Calculated properties

Within r²SCAN on HSE06 geometries, Mg on Sn's site in rutile SnO2 in P42/mnm (charge -1, spin 1/2, about Cs symmetry, nucleus: Sn with 6 O at 2.01 to 2.14 Å, 2.14 Å from the atom with the most spin) is found to have a Voronoi spin population of the atom of -0.007 electrons.
Within PBEsol on HSE06 geometries, Pt substituting for Si (PtSi) in beta-silicon nitride (charge -3, spin 1/2, about C1 symmetry, nucleus: Pt with 4 N at 2.00 to 2.28 Å and 1 Si at 2.30 Å, part of the defect and with the most spin) is found to have a Voronoi spin population of the atom of 0.532 electrons.
The vacancy-H pair (V_N–H_i) in disilicon dinitride oxide in #36 (charge +1, spin 1/2, about C1 symmetry, nucleus: Si with 1 H at 1.55 Å, 1 O at 1.59 Å and 2 N at 1.69 to 1.71 Å, 3.52 Å from the atom with the most spin, mean of 2 alike) was studied in HSE (remark: this charge is never the stable one), where its Voronoi spin population of the atom equals 0.114 electrons, its PAW-sphere s spin population of the atom equals 0.021 electrons, its l = 1 component of the spin population in the atom's PAW sphere equals 0.050 electrons and its d-orbital spin population in the atom's PAW sphere equals 0.014 electrons.
A P vacancy (VP) in gallium phosphide (charge -2, spin 1/2, about C2 symmetry, nucleus: P with 4 Ga at 2.36 to 2.39 Å, 6.39 Å from the atom with the most spin, mean of 2 alike) was studied in HSE (remark: this charge is never the stable one), where its Voronoi spin population of the atom equals 0.014 electrons, its PAW-sphere s spin population of the atom equals 0.003 electrons, its l = 1 component of the spin population in the atom's PAW sphere equals 0.004 electrons and its d-orbital spin population in the atom's PAW sphere equals 0.001 electrons.
Fe on Si's site in α-quartz SiO2 in P3221 (charge +1, spin 3/2, about C2 symmetry, nucleus: Si with 4 O at 1.59 to 1.66 Å, 3.21 Å from the atom with the most spin, mean of 2 alike) was studied in DD-PBE0 on HSE06 geometries, where its Voronoi spin population of the atom equals 0.013 electrons.
Within r²SCAN on HSE06 geometries, C substituting for O (CO) in monoclinic gallium oxide (charge +3, spin 1/2, on the O site with 3 Ga at a mean 1.91 Å, about C1 symmetry, nucleus: C with 2 O at 1.37 to 1.40 Å and 1 Ga at 2.01 Å, part of the defect and with the most spin) (remark: this charge is never the stable one) is found to have a Voronoi spin population of the atom of 0.650 electrons.
Al on Si's site next to B on Si's site in diamond cubic Si in Fd-3m (charge -1, spin 1/2, about C3v symmetry, nucleus: Si with 3 Si at 2.34 to 2.37 Å and 1 Al at 2.46 Å, 3.99 Å from the atom with the most spin, mean of 3 alike) was studied in HSE (remark: probably depends on the cell's size), where its Voronoi spin population of the atom equals 0.017 electrons, its l = 1 component of the spin population in the atom's PAW sphere equals 0.007 electrons and its d-orbital spin population in the atom's PAW sphere equals 0.001 electrons.
Mn substituting for In (MnIn) in bixbyite indium oxide in #206 (charge 0, spin 2, on the In site with 6 O at a mean 2.19 Å, about C2 symmetry, nucleus: Mn with 6 O at 1.93 to 2.30 Å, part of the defect and with the most spin) was studied in HSE, where its Voronoi spin population of the atom equals 3.883 electrons, its PAW-sphere s spin population of the atom equals 0.031 electrons, its l = 1 component of the spin population in the atom's PAW sphere equals 0.029 electrons and its d-orbital spin population in the atom's PAW sphere equals 3.779 electrons.
Within DD-PBE0 on HSE06 geometries, N on O's site next to a vacancy of O in HfSiO4 in I41/amd (charge 0, spin 1/2, about Cs symmetry, nucleus: Hf with 7 O at 2.04 to 2.23 Å, 3.71 Å from the atom with the most spin) (remark: this charge is never the stable one) is found to have a Voronoi spin population of the atom of 0.112 electrons.
A Co interstitial (Co_i) in m-hafnium oxide (charge 0, spin 1/2, about C1 symmetry, nucleus: Hf with 7 O at 2.06 to 2.28 Å and 1 Co at 2.71 Å, 2.71 Å from the atom with the most spin) was studied in DD-PBE0 on HSE06 geometries, where its Voronoi spin population of the atom equals -0.085 electrons.
A Zr self-interstitial (Zr_i) in monoclinic zirconia in #14 (charge +1, spin 1/2, about C1 symmetry, nucleus: Zr with 7 O at 2.05 to 2.28 Å, 5.32 Å from the atom with the most spin) was studied in r²SCAN on HSE06 geometries, where its Voronoi spin population of the atom equals 0.006 electrons.
Within PBEsol on HSE06 geometries, a vacancy of C next to a vacancy of Si in 3C-SiC in F-43m (3C polytype, charge +1, spin 3/2, about C3v symmetry, nucleus: Si with 4 C at 1.88 to 1.89 Å, 4.61 Å from the atom with the most spin, mean of 3 alike) (remark: a state with opposed spins is lower; not HSE06's ground state) is found to have a Voronoi spin population of the atom of 0.008 electrons.
A W interstitial (W_i) in alpha-alumina (charge +1, spin 1/2, about Ci symmetry, nucleus: Al with 6 O at 1.83 to 1.98 Å, 3.69 Å from the atom with the most spin, mean of 2 alike) was studied in r²SCAN on HSE06 geometries, where its Voronoi spin population of the atom equals 0.001 electrons.
Within r²SCAN on HSE06 geometries, a N interstitial (N_i) in ordered Hf0.5Zr0.5O2 in #7 (polar orthorhombic phase, Hf and Zr in alternate (001) planes, charge +2, spin 1/2, about C1 symmetry, nucleus: Hf with 7 O at 2.07 to 2.30 Å, 3.09 Å from the atom with the most spin) is found to have a Voronoi spin population of the atom of 0.011 electrons.
O substituting for P (OP) in indium phosphide (charge 0, spin 1/2, about Td symmetry, nucleus: P with 4 In at 2.56 Å, 7.23 Å from the atom with the most spin, mean of 12 alike, the lower in isotropic coupling's size of 2 such) was studied in PBEsol on HSE06 geometries, where its Voronoi spin population of the atom equals 0.001 electrons.
A H interstitial (H_i) in gallium arsenide (charge 0, spin 1/2, about C3v symmetry, nucleus: Ga with 4 As at 2.44 to 2.46 Å, 5.86 Å from the atom with the most spin, mean of 3 alike) was studied in PBEsol on HSE06 geometries (remark: this charge is never the stable one), where its Voronoi spin population of the atom equals 0.014 electrons.
Within PBEsol on HSE06 geometries, a vacancy of Si in zinc-blende SiGe in F-43m (an ordered alloy, charge -2, spin 1, about C3v symmetry, nucleus: Si with 4 Ge at 2.40 to 2.41 Å, 6.22 Å from the atom with the most spin, mean of 6 alike) (remark: the ground state is unsure) is found to have a Voronoi spin population of the atom of 0.016 electrons.